DFT results

DFT-PBEsol run on hexagonal Ga2S3 (space group P61), Na substituting for Ga (site 2 of 2), 1 in 12 finished: energy of substitution = 0.56 eV
DFT-PBEsol run on Ca3WN3 (space group P63/m), P substituting for N, 1 in 12 finished: energy of substitution = 1.15 eV
r2SCAN+D3(BJ) run on orthorhombic Ga4N2PAs (space group #38), silicon-on-arsenic substitution, sublattice concentration 1/6 (remark: doubtful) finished: energy of substitution = 1.59 eV
PET-OMat-S (machine-learned potential) run on orthorhombic BaCo2S3 (space group #63), iodine-on-sulfur substitution (4-fold site), sublattice concentration 1/12 (remark: doubtful: it relaxed to a cell whose proportions differ from the given one's by over 8%) finished: energy of substitution = 1.68 eV
mBEEF run on cubic Cu3AsS4 (space group #215), scandium-on-copper substitution, sublattice concentration 1/12 (remark: doubtful: the cell isn't fully relaxed) finished: energy of substitution = -2.94 eV
MS-PBEl run on Hf2TiMoN2 (space group Amm2), S substituting for N (next to 4 Hf, 1 Mo and 1 Ti), 1 in 8 (remark: doubtful: it includes the strain energy of another functional's geometry) finished: energy of substitution = 2.41 eV
OFR2 run on vanadium aluminium carbide MAX phase (space group #194), oxygen-on-carbon substitution, sublattice concentration 1/8 (remark: doubtful: it includes the strain energy of another functional's geometry) finished: energy of substitution = -1.85 eV
hybrid DFT (HSE06) run on monoclinic ordered GaP0.25As0.75 (space group #6), tellurium-on-arsenic substitution (site 5 of 6), sublattice concentration 1/12 (remark: doubtful: it includes the strain energy of another functional's geometry) finished: energy of substitution = 1.47 eV